First-principles data

formula, symmetry, system, method, lowest ω_opt(Γ) (< 0 if imaginary) [cm⁻¹]
rock-salt ZrN, Fm-3m, -2.4% uniaxial strain along [110], SevenNet-l3i5 (machine-learned potential), 452.4